DFT results

We ran ωB97M-V/SMD//B3LYP-D4 on the aqueous cleavage of the Ti-O bond of Ti(OH)3-OSi(OH)3 (a cluster model of a silicate of Ti) by HCl (3 further explicit waters, etchant at 1 mol/L, its parts already together, a path on which the metal first binds the new group) (remark: this method missed its lab check; the metal has fewer neighbors than in many solids, so may react far more easily than its film; the metal may hold too few waters; ωB97M-V's barriers on metals are below measured ones; forms with a further bridge, which can be much lower, were left out) and found that its gas-phase electronic energy component of the Gibbs free energy of activation at 25 °C is 64.8 kJ mol⁻¹, its continuum solvation contribution to ΔG‡ at 25 °C is -8.3 kJ mol⁻¹, its zero-point vibrational energy (ZPVE) contribution to the Gibbs energy of activation at 25 °C is -12.6 kJ mol⁻¹, its ΔH_therm contribution to ΔG‡(25 °C) is 0.8 kJ mol⁻¹ and its −TΔS contribution to ΔG‡ at 25 °C is -2.8 kJ mol⁻¹. We ran ωB97M-V/SMD//B3LYP-D4 on the aqueous cleavage of the Si-N bond of Si(NHSiH3)(OH)2-NHSiH3 (a cluster model of silicon nitride) by water (3 further explicit waters, in pure water, associative path) (remark: this method missed its lab check; ωB97M-V's Si-N barriers are far below those from measured etch rates) and found that its gas-phase electronic energy component of the Gibbs free energy of activation at 25 °C is 38.2 kJ mol⁻¹, its continuum solvation contribution to ΔG‡ at 25 °C is -7.1 kJ mol⁻¹, its zero-point vibrational energy (ZPVE) contribution to the Gibbs energy of activation at 25 °C is 7.0 kJ mol⁻¹, its ΔH_therm contribution to ΔG‡(25 °C) is -8.6 kJ mol⁻¹ and its −TΔS contribution to ΔG‡ at 25 °C is 64.3 kJ mol⁻¹. When Si-H oxidation in Si(GeH3)(SiH3)(OH)-H (SiGe model cluster) by CH3COOOH(aq) (stepwise oxidation mechanism, 3 additional explicit waters, etchant concentration 1 mol/L) is calculated with ωB97M-V/SMD//B3LYP-D4 (remark: this method missed its lab check), the gas-phase electronic energy component of the Gibbs free energy of activation at 25 °C is 58.4 kJ mol⁻¹, the continuum solvation contribution to ΔG‡ at 25 °C is -10.5 kJ mol⁻¹, the zero-point vibrational energy (ZPVE) contribution to the Gibbs energy of activation at 25 °C is 0.0 kJ mol⁻¹, the ΔH_therm contribution to ΔG‡(25 °C) is 0.5 kJ mol⁻¹ and the −TΔS contribution to ΔG‡ at 25 °C is 53.4 kJ mol⁻¹. We ran ωB97M-V/SMD//B3LYP-D4 on In-N bond breaking by HCl(aq) in InN modeled as an In(OH)2(H2O)-NH2 cluster (1 M pre-complexed etchant, +3 explicit H2O, new metal-ligand bond forms first) (remark: this method missed its lab check; the metal has fewer neighbors than in many solids, so may react far more easily than its film; the metal may hold too few waters; ωB97M-V's barriers on metals are below measured ones) and found that its gas-phase electronic energy component of the Gibbs free energy of activation at 25 °C is 32.4 kJ mol⁻¹, its continuum solvation contribution to ΔG‡ at 25 °C is 20.5 kJ mol⁻¹, its zero-point vibrational energy (ZPVE) contribution to the Gibbs energy of activation at 25 °C is -4.5 kJ mol⁻¹, its ΔH_therm contribution to ΔG‡(25 °C) is -0.8 kJ mol⁻¹ and its −TΔS contribution to ΔG‡ at 25 °C is 0.2 kJ mol⁻¹. We ran ωB97M-V/SMD//B3LYP-D4 on the aqueous reaction of the OH⁻ ion with Sn(OH)3-NHSn(OH)3 (a model cluster for the oxidised surface of tin nitride) that breaks the Sn–N bond (hydrolysis in 1 M etchant with 3 extra explicit solvent waters) (remark: this method missed its lab check; the metal has fewer neighbors than in many solids, so may react far more easily than its film; the metal may hold too few waters; ωB97M-V's barriers on metals are below measured ones; forms with a further bridge, which can be much lower, were left out) and found that its gas-phase electronic energy component of the Gibbs free energy of activation at 25 °C is 79.6 kJ mol⁻¹, its continuum solvation contribution to ΔG‡ at 25 °C is -17.7 kJ mol⁻¹, its zero-point vibrational energy (ZPVE) contribution to the Gibbs energy of activation at 25 °C is -6.9 kJ mol⁻¹, its ΔH_therm contribution to ΔG‡(25 °C) is 0.2 kJ mol⁻¹ and its −TΔS contribution to ΔG‡ at 25 °C is -1.3 kJ mol⁻¹. We ran ωB97M-V/SMD//B3LYP-D4 on B–O bond cleavage in B(OH)2-OSi(OH)3 (a borosilicate glass cluster model) by NH2O⁻ in aqueous solution (with 3 extra explicit water molecules and 1 M etchant, via an associative route) (remark: this method missed its lab check) and found that its gas-phase electronic energy component of the Gibbs free energy of activation at 25 °C is 54.5 kJ mol⁻¹, its continuum solvation contribution to ΔG‡ at 25 °C is -7.0 kJ mol⁻¹, its zero-point vibrational energy (ZPVE) contribution to the Gibbs energy of activation at 25 °C is -3.3 kJ mol⁻¹, its ΔH_therm contribution to ΔG‡(25 °C) is 0.2 kJ mol⁻¹ and its −TΔS contribution to ΔG‡ at 25 °C is 0.7 kJ mol⁻¹. When the reaction of the OH⁻ anion with Ga(OH)2(H2O)–PH2 (model compound for GaP) that cleaves the Ga–P linkage in water (no further explicit waters, etchant at 1 mol/L, hydrolysis) is calculated with ωB97M-V/SMD//B3LYP-D4 (remark: this method missed its lab check; the metal has fewer neighbors than in many solids, so may react far more easily than its film; the metal may hold too few waters; with so few waters the separated reactants lie too high, so the etchant seems too reactive; ωB97M-V's barriers on metals are below measured ones), the gas-phase electronic energy component of the Gibbs free energy of activation at 25 °C is 113.2 kJ mol⁻¹, the continuum solvation contribution to ΔG‡ at 25 °C is -14.5 kJ mol⁻¹, the zero-point vibrational energy (ZPVE) contribution to the Gibbs energy of activation at 25 °C is -4.7 kJ mol⁻¹, the ΔH_therm contribution to ΔG‡(25 °C) is -0.6 kJ mol⁻¹ and the −TΔS contribution to ΔG‡ at 25 °C is 1.0 kJ mol⁻¹. When the reaction of the HF2⁻ anion with Si(OH)3–OSiH3 (model compound for SiO2) that cleaves the Si–O linkage in water (with 2 extra explicit water molecules and 1 M etchant, via an associative route) is calculated with ωB97M-V/SMD//B3LYP-D4 (remark: this method missed its lab check), the gas-phase electronic energy component of the Gibbs free energy of activation at 25 °C is -81.5 kJ mol⁻¹, the continuum solvation contribution to ΔG‡ at 25 °C is 51.5 kJ mol⁻¹, the zero-point vibrational energy (ZPVE) contribution to the Gibbs energy of activation at 25 °C is 15.6 kJ mol⁻¹, the ΔH_therm contribution to ΔG‡(25 °C) is -2.7 kJ mol⁻¹ and the −TΔS contribution to ΔG‡ at 25 °C is 57.7 kJ mol⁻¹.